## amorphous Si–C–N (56 at.% Si, 19 at.% C and 25 at.% N, mass density 2.555 g cm⁻³)
r2SCAN meta-GGA results
remark: a learned potential made the glass
static dielectric constant: 12.580

## amorphous Ta₀.₅₆Nb₀.₄₄O₂.₅
r2SCAN meta-GGA results
remark: a learned potential made the glass
static dielectric constant: 20.129

## amorphous As₀.₀₉Se₀.₀₆S₀.₈₅
r2SCAN meta-GGA results
remark: a learned potential made the glass
static dielectric constant: 5.218

## amorphous SiBAlOxNy (Si:B:Al = 78:12:10, O:N = 84:16)
r2SCAN meta-GGA results
remark: a learned potential made the glass
static dielectric constant: 4.444

## amorphous Hf₀.₅₉Ta₀.₃₁Sc₀.₁O₂.₁₀₅
r2SCAN meta-GGA results
remark: a learned potential made the glass
static dielectric constant: 19.595

## amorphous Hf48Ti19Ta18Si15 oxide
r2SCAN meta-GGA results
remark: a learned potential made the glass
static dielectric constant: 16.837

## amorphous SiBOxNy (Si:B = 74:26, O:N = 53:47)
r2SCAN meta-GGA results
remark: a learned potential made the glass
static dielectric constant: 5.164

## amorphous In20Ge19Te61
r2SCAN meta-GGA results
remark: a learned potential made the glass
static dielectric constant: 26.822